Calculated properties

| Crystal | Space group | Case | Method | Electronic density of states near the Fermi level (within about 0.4 eV) [states/eV per atom] |
|---|---|---|---|---|
| La2Rh4ZnGa3 | P-4m2 | neutral Ga vacancy (5-fold site), 30-atom cell | rev-vdW-DF2 | 0.492 |